solid Mn(C5H5)(C3F4)(CO)2 (C3F4 has SMILES FC(F)=C=C(F)F), molecular solid crystallizing in P-1, primitive cell containing 2 formula units by rev-vdW-DF2 (remark: this method missed its lab check on differences between like compounds; probably too high, as the crystal has no thermal expansion or disorder) => sublimation entropy at 298 K and 1 bar 222 J/(mol K)
solid Hf(C15H39N4Si3)(NHtBu) (C15H39N4Si3 has SMILES C[Si](C)(C)[N-]CCN(CC[N-][Si](C)(C)C)CC[N-][Si](C)(C)C), molecular crystal, space group Cc, 2 formula units per primitive cell, hypothetical packing copied from the Zr analogue, an ordered model of a disordered crystal by rev-vdW-DF2 (remark: this method missed its lab check on differences between like compounds; probably too high, as the crystal has no thermal expansion or disorder) => sublimation entropy at 298 K and 1 bar 240 J/(mol K)
solid Mg(C2H12B2N)2(dme) (C2H12B2N has SMILES [BH3-][N+]([BH3-])(C)C), molecular solid crystallizing in C2/c, primitive cell containing 4 formula units by rev-vdW-DF2 (remark: this method missed its lab check on differences between like compounds; probably too high, as the crystal has no thermal expansion or disorder) => sublimation entropy at 298 K and 1 bar 217 J/(mol K)